ordered CaGeAs1.5P0.5 (C2) by r²SCAN -> magnetic moment per atom 0.00 μ_B/atom